DFT results

According to PBEsol, orthorhombic Rb4I3BrF4 in Amm2 has a relative permittivity ε_r (electronic contribution, averaged over directions) of 3.054 and a direction-averaged n(0) of 1.748.
According to PBEsol, monoclinic BaSr2Cu3O6 in C2/m has a polycrystalline longitudinal sound velocity of 5.809 km/s, an isotropic aggregate V_S of 3.289 km/s and a θ_D^el of 456.6 K.
According to PET-MAD-S 1.6 (machine-learned potential), ScInN2 in Pmn21 has a minimum optical phonon frequency ω_min at the Γ point (imaginary modes negative) of 98.62 cm⁻¹.
At the HISS level, orthorhombic Sc6InN7 in Immm (remark: without LO-TO splitting) shows a highest-frequency Γ mode without LO–TO splitting of 708 cm⁻¹.
At the PBEsol level, monoclinic Zn3PI3 in Pm (uniaxially strained by -2.4% along [100]) shows a static k value of 9.
At the BEEF-vdW level, orthorhombic Bi2O2Se in Immm (in the Bi2O2S lattice) shows a calculated energy gap of 0.3 eV.
According to PBEsol, trigonal ordered GaP0.75As0.25 in P3m1 has a minimum optical phonon frequency ω_min at the Γ point (imaginary modes negative) of 54.13 cm⁻¹.
According to r2SCAN+D3(BJ), tetragonal V3Cu2 in I4/mmm (at 9 GPa) has a DOS near E_F (about ±0.2 eV) of 0.657 states/eV per atom.